Computed values

GaLaTe<sub>2</sub> in R-3m, no. 166 by DFT (r2SCAN) → theoretical bandgap energy 0.78 eV
AlPrCaO<sub>4</sub> in I4mm, no. 107 by hybrid DFT (HSE06) (remark: 4f levels left out) → theoretical bandgap energy 4.51 eV
AlCu<sub>2</sub>MgSi<sub>3</sub>AsP<sub>8</sub> in P-4, no. 81 by DFT (r2SCAN) → theoretical bandgap energy 0.71 eV
Zn<sub>4</sub>S<sub>4</sub>HCl in Pmn2<sub>1</sub>, no. 31 by HSE06+D3 → theoretical bandgap energy 3.27 eV
Mg2BeAsBr3 in P-3m1 by hybrid DFT (HSE06) → theoretical bandgap energy 2.16 eV
Sn<sub>3</sub>Ni<sub>2</sub>La<sub>2</sub>Sb in Pmma, no. 51 by DFT (r2SCAN) → theoretical bandgap energy 0.00 eV
Be2Si2C3 in P-4m2 by DFT (r2SCAN) → theoretical bandgap energy 0.81 eV
KNbO3 in P21/c by DFT (PBEsol) → theoretical bandgap energy 3.73 eV
CuKP<sub>2</sub>S<sub>6</sub> in I4/mcm, no. 140 by hybrid DFT (HSE06) → theoretical bandgap energy 2.26 eV
Tl<sub>2</sub>MgSiP<sub>4</sub> in I-42m, no. 121 by DFT (r2SCAN) → theoretical bandgap energy 0.93 eV
Bi2OSe2 in P4/nmm by hybrid DFT (HSE06) → theoretical bandgap energy 1.10 eV
LaBiInGaO6 in Pc by hybrid DFT (HSE06) → theoretical bandgap energy 4.20 eV
Cu<sub>2</sub>Mg<sub>2</sub>Ba<sub>3</sub>P<sub>4</sub> in P-3m1, no. 164 by hybrid DFT (HSE06) → theoretical bandgap energy 0.83 eV
DyTlS<sub>2</sub> in R-3m, no. 166 by hybrid DFT (HSE06) (remark: 4f levels left out) → theoretical bandgap energy 2.07 eV
PtBa<sub>2</sub>GeBN in Imm2, no. 44 by r2SCAN+rVV10 → theoretical bandgap energy 0.00 eV
orthorhombic SrSnO3 in Pnma by hybrid DFT (HSE06) → theoretical bandgap energy 3.53 eV; vs experimental value: optical gap = 3.88 eV (298 K, direct allowed transition, undoped, UV-visible absorption)
PaAgO<sub>3</sub> in Pnma, no. 62 by hybrid DFT (HSE06) → theoretical bandgap energy 3.62 eV
ordered Rb<sub>0.5</sub>Li<sub>0.5</sub>O in C2/m, no. 12 by DFT (r2SCAN) → theoretical bandgap energy 3.14 eV
Cs<sub>2</sub>S<sub>4</sub>O<sub>13</sub> in C2/c, no. 15 by hybrid DFT (HSE06) → theoretical bandgap energy 6.94 eV
WSm<sub>2</sub>C<sub>2</sub> in P4<sub>2</sub>/mnm, no. 136 by DFT (r2SCAN) (remark: 4f levels left out) → theoretical bandgap energy 0.00 eV
WY<sub>2</sub>C<sub>2</sub>Se<sub>2</sub> in I4/mmm, no. 139 by DFT (r2SCAN) → theoretical bandgap energy 0.00 eV
NbBa<sub>3</sub>NaO<sub>6</sub> in R-3c, no. 167 by hybrid DFT (HSE06) → theoretical bandgap energy 4.64 eV
TcTi<sub>4</sub>La<sub>6</sub>Sb<sub>6</sub>SiO<sub>36</sub> in P3, no. 143 by DFT (r2SCAN) → theoretical bandgap energy 2.01 eV
RhSe<sub>2</sub> (rhodium diselenide) in Pnma, no. 62 by hybrid DFT (HSE06) → theoretical bandgap energy 0.31 eV; vs experimental value: optical gap = 0.6 eV (IrSe2 structure, polycrystal, n-type)
Be<sub>4</sub>PoTe<sub>3</sub> in P-43m, no. 215 by r2SCAN+rVV10 → theoretical bandgap energy 1.84 eV
Mg2RhTiTaO8 in C2 by hybrid DFT (HSE06) → theoretical bandgap energy 3.42 eV
LaRhO<sub>3</sub> (lanthanum rhodate) in Pbcm, no. 57 by hybrid DFT (HSE06) → theoretical bandgap energy 2.26 eV; vs experimental value: LaRhO3 (perovskite, Pnma): band gap = 1.6 eV (approximate value)
KSnSbO3 in P2_13, no. 198 by HSE06 with spin-orbit coupling → theoretical bandgap energy 2.48 eV
Nd<sub>5</sub>B<sub>4</sub>C<sub>4</sub>S<sub>5</sub> in Cmce, no. 64 by r2SCAN+rVV10 (remark: 4f levels left out) → theoretical bandgap energy 0.00 eV
SnSb<sub>2</sub> in P-3m1, no. 164 by r2SCAN+rVV10 → theoretical bandgap energy 0.00 eV
Nb<sub>3</sub>Zr<sub>13</sub>N<sub>16</sub> in P-6m2, no. 187 by DFT (r2SCAN) → theoretical bandgap energy 0.00 eV
PtBa<sub>3</sub>O<sub>4</sub> in P-1, no. 2 by hybrid DFT (HSE06) → theoretical bandgap energy 2.02 eV